- Si(100)-(2×1), with one F on each dimer atom, one impact of a neutral 15 eV Ar atom, incident along the normal, aimed at a point 0.1 Å from the highest Si atom, on a line that passes 0.59 Å from F 1.5 Å above the top and 0.10 Å from Si at the top, slab at 0 K, depths below the host's highest atom, negative above it: r2SCAN molecular dynamics (remark: one trajectory, not a mean) Ek(slab) after 59.1 fs 8.58 eV, Ek(slab) after 99.9 fs 7.42 eV, Ek(slab) after 142.4 fs 3.82 eV, Ek(slab) after 184.4 fs 4.52 eV, Ek(slab) after 253.4 fs 4.81 eV, Ek(slab) after 286.4 fs 5.06 eV
- clean (111)-oriented platinum surface, one impact of a neutral 4 eV Xe atom, polar angle of incidence 45°, impact parameters of 1.72 Å and 1.99 Å with respect to two first-layer Pt atoms, surface temperature 0 K, depth counted downward from the top host atom: r2SCAN molecular dynamics (remark: one trajectory, not a mean) Ek(slab) after 172.7 fs 0.63 eV, Ek(slab) after 244.7 fs 0.43 eV, Ek(slab) after 304.7 fs 0.55 eV, Ek(slab) after 364.7 fs 0.67 eV, Ek(slab) after 424.7 fs 0.51 eV, Ek(slab) after 466.7 fs 0.41 eV
- clean (111)-oriented copper surface, one impact of a neutral 25 eV F atom, incident perpendicular to a 0 K slab, targeted 0.1 Å from the uppermost Cu atom, undeflected path passing 0.10 Å from a top Cu atom and 1.36 Å from one 2.1 Å below the top, depths positive below and negative above the uppermost host atom: r2SCAN molecular dynamics (remark: the pseudopotentials make the closest collision's repulsion too low; one trajectory, not a mean) Ek(slab) after 0.5 fs 0.00 eV, Ek(slab) after 4.3 fs 0.00 eV, Ek(slab) after 8 fs 0.00 eV, Ek(slab) after 12.5 fs 5.87 eV, Ek(slab) after 15 fs 15.98 eV, Ek(slab) after 21.7 fs 16.48 eV
- bare W(100), one impact of a neutral 25 eV He atom, incident along the normal, on a line that passes 1.18 Å from W at the top and 1.37 Å from W 1.5 Å below the top, slab at 0 K, depths below the host's highest atom, negative above it: r2SCAN molecular dynamics (remark: one trajectory, not a mean) Ek(slab) after 12.3 fs 0.16 eV, Ek(slab) after 14.5 fs 0.25 eV, Ek(slab) after 24.7 fs 1.45 eV, Ek(slab) after 31.7 fs 2.12 eV, Ek(slab) after 33.1 fs 2.81 eV, Ek(slab) after 45.1 fs 2.93 eV
- fluorinated m-HfO2(-111) slab with F coverage of 18.3 nm⁻², one impact of a neutral 5 eV Cl atom, normally incident, aimed 1.14 Å from F at height 1.0 Å and 1.30 Å from Hf at depth 0.5 Å, substrate temperature 0 K, depths relative to the highest substrate atom, negative above it: r2SCAN molecular dynamics (remark: the total energy wasn't well conserved; one trajectory, not a mean) Ek(slab) after 93.8 fs 1.57 eV, Ek(slab) after 129.8 fs 1.91 eV, Ek(slab) after 171.8 fs 1.83 eV, Ek(slab) after 213.8 fs 2.30 eV, Ek(slab) after 255.8 fs 2.07 eV, Ek(slab) after 294.8 fs 1.75 eV
- graphite(0001), one impact of a neutral 5 eV Ar atom, incident at 45° from the normal, on a line that passes 1.47 Å from C at the top and 0.92 Å from C at the top, slab at 0 K, depths below the host's highest atom, negative above it: r2SCAN molecular dynamics (remark: the total energy wasn't well conserved; one trajectory, not a mean) Ek(slab) after 80.6 fs 0.94 eV, Ek(slab) after 98.8 fs 1.03 eV, Ek(slab) after 117 fs 0.96 eV, Ek(slab) after 135.2 fs 0.65 eV, Ek(slab) after 153.3 fs 1.17 eV, Ek(slab) after 194.9 fs 1.59 eV
- rearranged form of amorphous SiO2 with F, one impact of a neutral 35 eV Ar atom, incident along the normal, aimed at a point 0.1 Å from the middle of the widest gap between the top atoms, on a line that passes 1.84 Å from F 0.5 Å below the top and 1.56 Å from O 1.2 Å below the top, slab at 0 K, depths below the host's highest atom, negative above it: r2SCAN molecular dynamics (remark: the total energy wasn't well conserved; one trajectory, not a mean; a learned potential made the glass) Ek(slab) after 33 fs 4.57 eV, Ek(slab) after 38.9 fs 3.49 eV, Ek(slab) after 48.6 fs 8.85 eV, Ek(slab) after 76.9 fs 13.63 eV, Ek(slab) after 207.7 fs 11.04 eV, Ek(slab) after 318.2 fs 9.91 eV